First-principles data

Within r²SCAN+U, GaInNi2O5 (P-1) is found to have an E_form of -1.6 eV per atom.
Within r²SCAN+U, CaFe8In4O24V2 (C2/m) is found to have an E_form of -2.0 eV per atom.
BiCa2N3Sr (I-42m) was studied in r2SCAN, where its E_form equals -0.7 eV per atom.
Within r2SCAN, CMn3Ru (P-4m2) is found to have an E_form of 0.0 eV per atom.
MgAuScSiS4 (P1) was studied in r²SCAN+rVV10, where its E_form equals -1.3 eV per atom.
AsFeO6Y (P21/c) was studied in r²SCAN+U+rVV10, where its E_form equals -2.2 eV per atom.
Within r2SCAN, As6Mo2SnSr (P-1) is found to have an E_form of -0.4 eV per atom.
InVI3 (Pnma) was studied in r²SCAN+U+rVV10, where its E_form equals -0.6 eV per atom.
B3Nb2Rh2 (C2/c) was studied in r2SCAN, where its E_form equals -0.6 eV per atom.
AlGaGeO5 (P-1) (spin polarisation off) was studied in r²SCAN+U, where its E_form equals -2.4 eV per atom.
ordered Zr0.5Ti0.5CrGe (P4/nmm) was studied in r2SCAN, where its E_form equals -0.5 eV per atom.
BaKLaO9ReTi2 (P3m1) was studied in HSE06, where its E_form equals -2.8 eV per atom.
FeGaMg (C2/c) was studied in r2SCAN, where its E_form equals -0.1 eV per atom.
Within r²SCAN+rVV10, Bi3InTe6 (P3m1) is found to have an E_form of -0.3 eV per atom.
BiMoS3 (P1) was studied in r²SCAN+rVV10, where its E_form equals -0.7 eV per atom.
Within r2SCAN, Al2As6Ba5Cu2Mn2Te2 (I-4m2) is found to have an E_form of -1.1 eV per atom.
CaTe4Y2 (Fd-3m) was studied in r²SCAN+rVV10, where its E_form equals -1.7 eV per atom.
Within r2SCAN, GaIrSr (P4/nmm) is found to have an E_form of -0.6 eV per atom.
Ta2NiO4Se2 (Amm2) was studied in r²SCAN+rVV10, where its E_form equals -2.1 eV per atom.
Within r2SCAN, As4Ba2Nb2Sr (Pmn21) is found to have an E_form of -1.0 eV per atom.
Within r2SCAN, AsCuMnNaTe (P3m1) is found to have an E_form of -0.5 eV per atom.
AlRu3Sb4 (P2/m) (spin polarisation off) was studied in r²SCAN+rVV10, where its E_form equals -0.3 eV per atom.
Within r²SCAN+rVV10, Fe3Se5Ta (C2/m) is found to have an E_form of -0.5 eV per atom.
Within r2SCAN, Al14CuNi18Zr6 (Pm-3) is found to have an E_form of -0.6 eV per atom.
Al2Cr3V (P4mm) was studied in r2SCAN, where its E_form equals -0.2 eV per atom.
WIr3Si4 (P21/m) was studied in r2SCAN, where its E_form equals -0.6 eV per atom.
Within r²SCAN+U+rVV10, SO2 (sulfur dioxide) (Aea2) is found to have an E_form of -1.1 eV per atom.
GeSeTe (C2/c) was studied in r²SCAN+rVV10, where its E_form equals -0.2 eV per atom.
CHf2O6 (P321) was studied in r2SCAN, where its E_form equals -2.8 eV per atom.
Within r2SCAN, O6SiTi2 (P222) is found to have an E_form of -3.2 eV per atom.
Within r2SCAN, Co3RhSi2 (P-62m) is found to have an E_form of -0.4 eV per atom.
Ge3La2V2 (Pm) was studied in r2SCAN, where its E_form equals -0.7 eV per atom.